r²SCAN predicts that Cr dissolved in zirconium carbide in Fm-3m (element-rich limits at μi = μi(pure element) or where a vacancy formation energy reaches zero, other compounds neglected) (remark: this method missed its lab check; this route is in doubt) has an activation energy for Zr-vacancy-mediated diffusion at equilibrium under Zr-rich conditions, referenced to the most stable site of 10.97 eV and a C-rich equilibrium activation enthalpy of diffusion via V_Zr, with its most stable site as the zero of energy of 9.83 eV.

PBEsol on r2SCAN geometries gives Cr dissolved in zirconium diboride in P6/mmm (element-rich limits at μi = μi(pure element) or where a vacancy formation energy reaches zero, other compounds neglected) (remark: the same calculation in r2SCAN missed its lab check; may not be converged with the cell's size; this route is in doubt) an activation energy for Zr-vacancy-mediated diffusion at equilibrium under Zr-rich conditions, referenced to the most stable site of 10.73 eV and a B-rich equilibrium activation enthalpy of diffusion via V_Zr, with its most stable site as the zero of energy of 7.49 eV.